Nb2Sr4O9 (space group P63/m, no. 176); r2SCANh; static permittivity 17.0
MgBeSn2P4 (space group I-4); B3LYP; static permittivity 11.2
SnTbO3Cl (space group C2/m, no. 12); r2SCANh; static permittivity 9.8
RbCu2TaSe4 (space group Ama2); r2SCAN+rVV10; static permittivity 7.8
wurtz-stannite GaCd2AgS4; DFT (r2SCAN); static permittivity 8.9
GaCdCuS3 (space group C2221, no. 20); hybrid DFT (HSE06); static permittivity 8.9
Zr3GeO8 (space group I-42m); r2SCANh; static permittivity 22.3
ordered Mg0.2Zn0.8O (space group Cmc21, no. 36); r2SCANh; static permittivity 7.7